PBEsol run on Cd2Zn3S3Se2 [R3m, #160] finished: average volume per atom = 22.6 Å³ per atom